Simulation summary

* Hf₄ZrSe₆Te₄ [P3m1], arsenic incorporated on the tellurium sublattice (As_Te) (site 2 of 4), site fraction 1/12: DFT-r2SCAN near-Fermi-level density of states (DOS, window half-width ≈ 0.4 eV) 0.178 states/eV per atom
* Ga₂NP [Cm], neutral interstitial lithium (Liᵢ), simulation box of 24 atoms: BEEF-vdW theoretical E_LUMO − E_HOMO 0.000 eV